Simulation summary

[AM05] In4Al4N2As5P (Cm) (remark: doubtful: it includes the strain energy of another functional's geometry): heat of formation = -0.25 eV per atom
[PET-MAD-S 1.6 (machine-learned potential)] Cd₆SSe₄Te (C2): heat of formation = -0.73 eV per atom
[hybrid DFT (HSE06)] Cu3BiSe4 (Pmn21) (remark: doubtful: it includes the strain energy of another functional's geometry): heat of formation = -0.20 eV per atom
[hybrid DFT (HSE06)] SrTe₃ (P4̄2₁m) (remark: doubtful: it includes the strain energy of another functional's geometry): heat of formation = -0.88 eV per atom
[r2SCAN+D3(BJ)] ordered VSnS₀.₅Se₃.₅ (Cm): heat of formation = -0.58 eV per atom
[MACE-MPA-0 (machine-learned potential)] Ti₃Nb₃Pt₂ (R32): heat of formation = -0.54 eV per atom
[vdW-DF-C09] Sr6Ca6SnSi5 (P-6) (remark: doubtful: it includes the strain energy of another functional's geometry): heat of formation = -0.58 eV per atom
[r2SCAN+SOC] ThZn₄ (I4/mmm): heat of formation = -0.33 eV per atom
[PET-OMat-S (machine-learned potential)] ScFe₂CP (Cmcm): heat of formation = -0.74 eV per atom
[hybrid DFT (HSE06)] Sr₃Fe₂SnO₉ (P3̄m1): heat of formation = -2.09 eV per atom
[PET-OMat-S (machine-learned potential)] SrCd6ZnAg3 (Amm2): heat of formation = -0.14 eV per atom
[DFT (r2SCAN)] ordered CsRu₂As₁.₅P₀.₅ (Amm2): heat of formation = -0.57 eV per atom